Calculated properties

According to GGA-PBEsol, trigonal CdBa2F6 (space group P-3m1) has a volume of 15.6 Å³/atom.